Computed values

We ran r2SCAN+rVV10//rev-vdW-DF2 on the reaction of adsorbed MoOCl4 with adsorbed AlH2 to form adsorbed MoOCl3 and AlH2Cl on Mo(110) (remark: this method puts whole depositions too far uphill) and found that its ΔEr (each adsorbed species calculated separately) is -0.90 eV.

We ran RPBE//r2SCAN+rVV10 on the reaction C5H7O2* + NH3 → Hacac + NH2* at a full inhibitor layer of acetylacetone (enol) (bound by Hacac → C5H7O2* + ½ H2; 2.5 per nm²) on bare ruthenium(0001) (1.57 nm² cell) (remark: r2SCAN+rVV10 missed its lab check on layers' densities and losses) and found that its reaction energy to the adsorbed products, relative to the separated reactants is 0.50 eV, its energy of the separated products relative to the separated reactants is -0.85 eV, its overall reaction energy, separated reactants to separated products (annealed surface) is -0.84 eV and its by-product desorption energy is -1.35 eV.

When the reaction O-Mo(NtBu)2(NMe2)* + O → O-Mo(NtBu)2(NMeCH2)* + OH (hydrogen abstraction by a radical; following O-H* + Mo(NtBu)2(NMe2)2 → O-Mo(NtBu)2(NMe2)* + HNMe2; the grafted Mo is bonded to one O of the surface) on hydroxylated α-cristobalite SiO2(101) with 4.9 single silanols per nm² (1.63 nm² cell) is calculated with r2SCAN+rVV10 (remark: not checked against measurements), the overall reaction energy, from separated reactants to separated products is -0.76 eV and the E(separated products, best site found) − E(separated reactants) is -0.86 eV.